Computed values

Task: estimate the r²SCAN shifted to the HSE06 gap result for PuTl₄O₅ [I4/m].
Answer: refractive index at 589 nm (E ⊥ c) 2.72 and n_c(589 nm) 2.61

Q: What does r²SCAN+U shifted to the HSE06 gap give for MnFe₇P₈O₃₂ [Pm]?
A: The refractive index n along [010] at λ = 589 nm is 1.87, the refractive index at 589 nm in a direction 15° from the a axis is 1.87 and the refractive index at 589 nm at 15° to the c axis is 1.93.

Task: estimate the r²SCAN shifted to the HSE06 gap result for SnGa₄S₇ [Pc].
Answer: refractive index n along [010] at λ = 589 nm 2.48, refractive index at 589 nm in a direction 4° from the a axis 2.50 and n (λ = 589 nm, E nearly ⊥ ab) 2.57

Q: What does r²SCAN+rVV10 shifted to the HSE06 gap give for Cs2TeI4Cl2 [I4/mmm]?
A: The refractive index at 589 nm (E ⊥ c) is 3.11 and the n_c(589 nm) is 2.18.

Q: What does r²SCAN+rVV10 shifted to the HSE06 gap give for C6H22Cl4N2Sn [P-1]?
A: The refractive index at 589 nm at 8° to the c axis is 1.68, the refractive index at 589 nm in a direction 19° from the a axis is 1.68 and the refractive index n at 24° from [010] (λ = 589 nm) is 1.70.

Q: What does r²SCAN shifted to the HSE06 gap give for HgTeO₃ (mercury(II) tellurite) [P-1]?
A: The refractive index at 589 nm at 46° to the c axis is 2.21, the refractive index n at 42° from [010] (λ = 589 nm) is 2.22 and the refractive index at 589 nm in a direction 26° from the a axis is 2.25.

Task: estimate the r²SCAN+rVV10 shifted to the HSE06 gap result for C₁₄H₁₇N₃O₄S [P-1].
Answer: refractive index n at 44° from [010] (λ = 589 nm) 1.60, refractive index at 589 nm in a direction 44° from the a axis 1.96 and refractive index at 589 nm at 33° to the c axis 2.55

Q: What does r²SCAN shifted to the HSE06 gap give for SrCeAlS4 [P21/m]?
A: The refractive index n at 14° from [010] (λ = 589 nm) is 2.17, the refractive index at 589 nm at 48° to the c axis is 2.19 and the refractive index at 589 nm in a direction 29° from the a axis is 2.21.

Q: What does r²SCAN+U shifted to the HSE06 gap give for Ca4NiCo3Si8O24 [P1]?
A: The refractive index at 589 nm in a direction 33° from the a axis is 1.72, the refractive index n at 47° from [010] (λ = 589 nm) is 1.74 and the refractive index at 589 nm at 45° to the c axis is 1.75.

Q: What does r²SCAN+U shifted to the HSE06 gap give for Fe2PaVO8 [I-4m2]?
A: The refractive index at 589 nm (E ⊥ c) is 2.92 and the n_c(589 nm) is 2.73.

Q: What does r²SCAN shifted to the HSE06 gap with spin–orbit coupling give for CaSbO₂At [Cmcm]?
A: The RI at 589 nm (along a) is 2.57, the refractive index n along [010] at λ = 589 nm is 2.40 and the n_c(589 nm) is 2.48.

Q: What does r²SCAN+rVV10 shifted to the HSE06 gap give for C6H15ClN2S [P-1]?
A: The refractive index n at 22° from [010] (λ = 589 nm) is 1.62, the refractive index at 589 nm at 39° to the c axis is 1.70 and the refractive index at 589 nm at 51° to the c axis is 1.81.

Task: estimate the r²SCAN shifted to the HSE06 gap result for Li₃SbS₃ (lithium thioantimonite) [Pna2₁].
Answer: RI at 589 nm (along a) 2.33, refractive index n along [010] at λ = 589 nm 2.49 and n_c(589 nm) 2.57

Task: estimate the r²SCAN+rVV10 shifted to the HSE06 gap result for CsRbAs2P [Fmmm].
Answer: RI at 589 nm (along a) 2.47, refractive index n along [010] at λ = 589 nm 2.08 and n_c(589 nm) 1.95

Q: What does r²SCAN shifted to the HSE06 gap give for WOsCsO₆ [Imma]?
A: The RI at 589 nm (along a) is 3.73, the refractive index n along [010] at λ = 589 nm is 2.56 and the n_c(589 nm) is 2.76.

Q: What does r²SCAN+U+rVV10 shifted to the HSE06 gap give for CoCuTl₂O₄ [Fddd]?
A: The RI at 589 nm (along a) is 2.62, the refractive index n along [010] at λ = 589 nm is 2.98 and the n_c(589 nm) is 2.13.